First-principles data

HISS+SOC gives the (1 1 0) In<sub>2</sub>RhIr surface [Fm-3m] (t<sub>film</sub> = 4.5 Å) (remark: doubtful: it includes the strain energy of another functional's geometry) a surface energy per unit area of 1.5 J/m². PBEsol+DMFT predicts that Sn<sub>2</sub>NiPd<sub>9</sub> [P4/mmm] (remark: not the ground state) has a largest screened d-shell local moment in the paramagnetic phase of 0.631 μ_B and a maximum instantaneous local moment of a d shell of 1.049 μ_B. HSE06 hybrid DFT predicts that Na<sub>2</sub>RaSiS<sub>4</sub> [I-42m] has a theoretical energy gap of 4.1 eV. PBEsol+D3(BJ) predicts that the (11-20) Al<sub>2</sub>GaAs<sub>3</sub> surface [P3m1] (t<sub>film</sub> = 8.0 Å) has a theoretical energy gap of 1.1 eV. DD-PBE0 predicts that Cd substituting for Mn in MnZn2WO6 [R3] (1 in 4) (remark: not the ground state) has a theoretical width of the largest electronic gap close to E<sub>F</sub> of 2.366 eV, a theoretical gap between the highest occupied and lowest unoccupied levels of 2.366 eV, a net μ<sub>spin</sub> per cell of 15 μ_B and a largest on-site spin moment of 4.275 μ_B. BEEF-vdW gives In substituting for Pd (In<sub>Pd</sub>) (site 2 of 3) in Pd<sub>4</sub>Zr<sub>3</sub> [R-3] (site fraction 1/16) a substitution energy E<sub>sub</sub> of 1.0 eV. mBEEF gives the (0 0 1) In<sub>2</sub>NiY surface [Cmcm] (t<sub>film</sub> = 14.5 Å) an electronic density of states near the Fermi level (within about 0.2 eV) of 0.683 states/eV per atom. DFT (PBEsol) predicts that a neutral Fe vacancy (V<sub>Fe</sub>) in Fe<sub>2</sub>Y<sub>3</sub>Ge<sub>7</sub> [P2/m] (24-atom cell, chemical potentials of the pure elements) has an E<sub>form</sub> of 0.9 eV.